Computed values

LaSbF8 in P21/m; r²SCAN; vib. free energy (50 K) 52 meV/atom; vib. free energy (100 K) 48 meV/atom; vib. free energy (200 K) 34 meV/atom; vib. free energy (298 K) 10 meV/atom; vib. free energy (600 K) -100 meV/atom; vib. free energy (1000 K) -303 meV/atom
NaUI4Cl2 in C2; r2SCAN+U; vib. free energy (50 K) 15 meV/atom; vib. free energy (100 K) 4 meV/atom; vib. free energy (200 K) -32 meV/atom; vib. free energy (298 K) -80 meV/atom; vib. free energy (600 K) -271 meV/atom; vib. free energy (1000 K) -583 meV/atom
CaCl2·6H2O in P321, trigonal; r2SCAN+rVV10; vib. free energy (50 K) 200 meV/atom; vib. free energy (100 K) 198 meV/atom; vib. free energy (200 K) 191 meV/atom; vib. free energy (298 K) 178 meV/atom; vib. free energy (600 K) 111 meV/atom; vib. free energy (1000 K) -19 meV/atom
zirconium vanadium selenide ZrV2Se4 in Cm, monoclinic; r²SCAN; vib. free energy (50 K) 31 meV/atom; vib. free energy (100 K) 27 meV/atom; vib. free energy (200 K) 9 meV/atom; vib. free energy (298 K) -20 meV/atom; vib. free energy (600 K) -152 meV/atom; vib. free energy (1000 K) -387 meV/atom
Zn3Se2S in Cc, monoclinic; r²SCAN; vib. free energy (50 K) 32 meV/atom; vib. free energy (100 K) 28 meV/atom; vib. free energy (200 K) 8 meV/atom; vib. free energy (298 K) -22 meV/atom; vib. free energy (600 K) -156 meV/atom; vib. free energy (1000 K) -394 meV/atom
scandium chromium sulfide ScCrS3 in R-3, rhombohedral; r²SCAN; vib. free energy (50 K) 44 meV/atom; vib. free energy (100 K) 42 meV/atom; vib. free energy (200 K) 31 meV/atom; vib. free energy (298 K) 9 meV/atom; vib. free energy (600 K) -97 meV/atom; vib. free energy (1000 K) -296 meV/atom
Y2FeRuO7 in Imma; r2SCAN+U; vib. free energy (50 K) 64 meV/atom; vib. free energy (100 K) 63 meV/atom; vib. free energy (200 K) 54 meV/atom; vib. free energy (298 K) 38 meV/atom; vib. free energy (600 K) -49 meV/atom; vib. free energy (1000 K) -219 meV/atom
Ca3TeSe2 in P-3m1, trigonal; r2SCAN+rVV10; vib. free energy (50 K) 26 meV/atom; vib. free energy (100 K) 22 meV/atom; vib. free energy (200 K) 1 meV/atom; vib. free energy (298 K) -31 meV/atom; vib. free energy (600 K) -174 meV/atom; vib. free energy (1000 K) -424 meV/atom